Computed values

1. tetragonal CdZnSr4Ge4O2S12 in P-4: r2SCAN elastic Debye temperature θD 285.6 K, highest Gamma-point phonon wavenumber of the calculated cell 688.8 cm-1
2. CrHfCN in P4/mmm, P substituting for C, 1 in 8: PBEsol a 3.190 angstrom, c-axis length 4.295 angstrom, average distance from the dopant site to its 6 nearest neighbors 2.354 angstrom, relative change in volume per atom 3.648 %
3. CoPt in P4/nmm, (101) surface, 10.0 Å film: HSE12s theoretical band gap Eg 0.00 eV [experiment: bulk CoPt (P4/mmm): band gap 0 eV (metallic, no gap)]
4. tetragonal Ca4Sb2N in I4/mmm, (100) surface plane, t_film = 11.8 Å: r2SCAN+SOC (remark: doubtful: it includes the strain energy of another functional's geometry) E_surf 0.79 J/m²
5. trigonal Mo3TiZr2N6 in P312, neutral Zr antisite on the Mo site (Zr_Mo) (site 3 of 3), supercell size: 36 atoms, reference: pure elements: OFR2 (remark: doubtful: it includes the strain energy of another functional's geometry) E_form -1.06 eV
6. orthorhombic Sn2In4Ag2Au3Cu in Fmm2: r2SCAN volume 22.3 Å^3/atom
7. Y4CoPd in C2/c: HSE06 theoretical band gap Eg 0.00 eV
8. cubic SnNb2Ti in F-43m: PBEsol Voigt–Reuss–Hill shear modulus 31.00 GPa, Young's modulus (Voigt–Reuss–Hill average) 87.40 GPa, elastic constant C11 179.7 GPa, elastic constant C12 152.6 GPa, elastic constant C44 53.46 GPa, Poisson's ratio (Hill) 0.410
9. rhombohedral CuYF6 in R-3, neutral Y antisite on the Cu site (Y_Cu), supercell size: 32 atoms: HSE06 theoretical largest energy gap near the Fermi level 5.119 eV, theoretical gap between the highest occupied and lowest unoccupied levels 4.056 eV, total magnetic moment per cell 6 μB, largest on-site spin moment 1.341 μB
10. monoclinic Nb3Zr2Hf2N7 in C2/m: PBEsol elastic Debye temperature θD 584.0 K
11. rhombohedral Ni2Co2Fe in R3m, (11-20) surface plane, t_film = 4.9 Å: LDA E_vac − EF 4.32 eV
12. cubic Ga4CaSr in F-43m, neutral Sr vacancy (V_Sr), supercell size: 48 atoms, reference: pure elements: SevenNet-0 (machine-learned potential) E_form 1.23 eV
13. hexagonal Pt3B in P6322, Se-on-B substitution (Se_B), site fraction 1/6: r2SCAN density of states N(E) averaged over approximately EF ± 0.4 eV 0.483 states/eV per atom
14. orthorhombic Ga2PtCa in Cmcm, (001) surface plane, t_film = 10.4 Å: HSE06 theoretical band gap Eg 0.00 eV
15. pseudo-hollandite Cr5TlS8, neutral Cr vacancy (V_Cr) (site 2 of 3), supercell size: 28 atoms, reference: pure elements: r2SCAN (remark: not the ground state) E_form 4.17 eV
16. tetragonal Al4Ru3Pt in P4/mmm: PBEsol density of states N(E) averaged over approximately EF ± 0.4 eV 0.574 states/eV per atom